Calculated properties

Calculations on CaPbSe2 [R-3m] with HSE yield an assured electron complexity factor (HSE06) of 1.1, an assured DOS mass md* for electrons from HSE06 of 0.25 m₀, a smallest vertical energy difference, up to 5 eV, between the electron band and the next band near the conduction band edge in HSE06 of 1.40 eV and a heavier-carrier mean m* from HSE06 of 0.29 m₀. With HSE, we obtain for SrCaZnP2 [Cmc2_1] an assured electron complexity factor (HSE06) of 3.7, an assured DOS mass md* for electrons from HSE06 of 1.34 m₀, a smallest vertical energy difference, up to 5 eV, between the electron band and the next band near the conduction band edge in HSE06 of 1.09 eV and a heavier-carrier mean m* from HSE06 of 0.56 m₀.